Computed values

According to LAK with a full core hole on r²SCAN geometries, an O atom (neighbours Ga at 1.84 Å (which has 4 O), Ga at 1.88 Å (4 O), Ga at 1.98 Å (5 O), In at 2.53 Å (6 O); 2.4 Å from the defect) at an O vacancy (charge +2; the missing O was bonded to 1 In, 2 Ga and 1 Zn; nearest metals In at 2.1 Å, Zn at 2.3 Å, Ga at 2.4 Å, Ga at 2.4 Å and In at 2.8 Å) in a-InGaZnO (In:Ga:Zn = 1:3:2) (broadening = 1 eV, energy calibrated to expt. ZnO peak) (remark: not checked against measurements; a learned potential made the glass) has a σ_peak (O K-edge absorption, 1st of 3 peaks) of 1.32 Mb, an O K-edge XAS peak cross-section (peak 2 of 3) of 0.98 Mb and a σ_peak (O K-edge XAS, peak 3 of 3) of 0.63 Mb.
According to optB88-vdW//rev-vdW-DF2, adsorbed CH3CHCH2 on Al-terminated Ni2Al3(10-11) (remark: the same calculation in rev-vdW-DF2 missed its lab check) has a binding energy to the surface (negative if bound) of -1.63 eV and a formation energy relative to CH4(g) and H2(g) of 1.17 eV.
According to r²SCAN ΔSCF on r²SCAN+rVV10 geometries, a surface Si atom (bonded to 3 Si, and to Cl of the adsorbate; 1.2 Å below the adsorbate-free surface's top heavy atom) beside reacted MoO2Cl2 (split into ClMoO2 (on Si) and Cl (on Si)) on Si(111)-2×2 with adatoms plus rest atoms, clean (θ = 0.65 nm⁻²) (remark: its lab check passed, but had no case like this; the real surface's full reconstruction is left out; other products may be lower) has an initial-state part of BE(Si 2p3/2) − BE(substrate Si 2p3/2) of 0.61 eV.
At the r2SCAN level, the B interstitial (B_i) in WN (#221) (ground-state configuration, B adjacent to 6 W) shows a partial charge on boron from Bader analysis of -1.01 e and a B Bader volume of 8.3 Å3.
At the RPBE level, Al substituting for Si at the coincidence interface of tetragonal MoSi2(110) with Ta-terminated WC-type TaN(0001) (one solute atom per 0.71 nm², matched at 4:9 surface cells, rotated by 0.1°, TaN strained by 2.8% and 2.5%) (remark: not checked against measurements; an idealized interface, with no sites tried inside the TaN) shows a minimum segregation energy over all sites, relative to a substitutional site in bulk MoSi2 (negative if bound) of -0.24 eV.
At the DD-RSH-CAM level, Cd on Mg's site in MgZnO2 (Pmc21) (an ordered alloy) (remark: a further charge may be stable) shows a max. stable charge state q of 1 e and a lowest stable charge state of 0.00 e.
According to r2SCAN, the 48 Zn atoms in amorphous gallium zinc oxide with an atomic Ga:Zn ratio of 1:2 (defect-free quenched configuration #7) (remark: not checked against measurements; a learned potential made the glass) has an rms deviation of per-atom initial-state Zn 1s shifts from their mean of 0.31 eV, a lowest Zn 1s binding energy relative to the mean over Zn atoms (initial state) of -0.78 eV and a ΔBE_max(Zn 1s) (initial-state approximation, referenced to the site average) of 0.62 eV.
At the rev-vdW-DF2 level, atomic H adsorbed on Si-terminated tetragonal WSi2(112) precovered with 8.0 Cl per nm² (1.24 nm² cell) (remark: this method missed its lab check on clean surfaces; the surface itself rearranges; the layer rearranges into a lower form than its reference; may include a further rebuilding of the surface) shows an energy of formation from H2(g) of 0.11 eV and an E_ads − E_ads(clean surface), positive if weaker of 0.69 eV.
At the ωB97M-V//ωB97X-D3(BJ) level, the gas-phase protolysis Co(EtCp)2 + N2H4 → Co(NH2NH)(EtCp) + EtCpH (EtCpH: 1-ethylcyclopentadiene) shows a ratio of the Eckart tunneling-corrected to the uncorrected rate constant for the highest TS at 100 °C of 1.2, a ratio of the Eckart tunneling-corrected to the uncorrected rate constant for the highest TS at 200 °C of 1.1, a ratio of the Eckart tunneling-corrected to the uncorrected rate constant for the highest TS at 300 °C of 1.1 and a ratio of the Eckart tunneling-corrected to the uncorrected rate constant for the highest TS at 400 °C of 1.1.
At the ωB97M-V//r²SCAN+rVV10 level, the reaction In(PEt3)2* + 3 F* → In vacancy + InF3(PEt3)2(g) at a top In atom (originally bonded to 6 F) on InF3(01-12) (1.17 nm² cell) (remark: not checked against measurements; a state may be metastable; crowded by its periodic images) shows a desorption energy (E_des) of the etch product of 3.76 eV.
At the rev-vdW-DF2 level, (CH3)3CNH2 on ruthenium(0001) with a Me-amd precoverage of 3.1 per nm² (1.59 nm² cell, Me-amd: N,N'-dimethylacetamidinate) (remark: this method missed its lab check on clean surfaces) shows a binding energy to the surface (negative if bound) of -0.36 eV.
At the PBEsol level, Sn-alloyed polar Pca2₁ Hf0.5Zr0.5O2 with Sn on 6.25% of cation sites (+2% biaxially strained (001) film, disorder represented by a single Hf15Zr15Sn2O64 SQS, concerted polarization flip along the tetragonal pathway) (remark: not checked against measurements; the tetragonal structure is no minimum here, so the path may pass by others) shows a total energy change on polarization reversal with the dopant configuration frozen of 1.7 meV per formula unit and a P_s along c (ΔP/2) of 43.7 μC/cm².